First-principles data

| Formula | Case | Theory | Remark | Result |
|---|---|---|---|---|
| freestanding Hf$_{0.5}$Zr$_{0.5}$O$_{2}$ membrane with ($\bar{1}$11) faces and 5 cation layers, derived from the monoclinic P21/c polymorph | alternating Hf/Zr layers, coverage of 3 HCl per 44 Å² surface cell on each side | one-shot HSE06 on r2SCAN+rVV10 orbitals and geometries | not checked against measurements; sensitive to the arrangement of H; the k-mesh can miss a band edge | energy from the valence band maximum to the vacuum level (average of both surfaces) 8.76 eV; EA (average of both surfaces) 4.00 eV; calculated energy band gap (counting any surface states) 4.76 eV |
| slab model of the orthorhombic Pbcn HfO$_{2}$ (100) surface (free-standing, 6 cation layers) | reference cell for hkl: 4.9 × 5.7 × 5.2 Å, O → NH substitutions per face: 1 per 30 Å² | HSE06 on r2SCAN+rVV10 geometries | this method missed its lab check; sensitive to the arrangement of H; the k-mesh can miss a band edge | E$_{vac}$ − E$_{VBM}$(bulk) averaged over both surfaces 7.67 eV |
| freestanding ZrO$_{2}$ membrane with (100) faces and 6 cation layers, derived from the monoclinic P21/c polymorph | 2 O adsorbed as peroxide per 28 Å² cell on each surface | r2SCAN+rVV10 | not checked against measurements; the k-mesh can miss a band edge | energy from the valence band maximum to the vacuum level (average of both surfaces) 7.92 eV; EA (average of both surfaces) 4.85 eV; calculated energy band gap (counting any surface states) 3.07 eV |